DFT results

According to DFT (PBEsol), a (1 0 0) slab of monoclinic SnGe2 in #12 (12.6 Å thick hydrogen-passivated film) has a slab thickness between the outermost non-H nuclei of 10.35 Å and a smallest separation between two non-hydrogen atoms of 2.444 Å.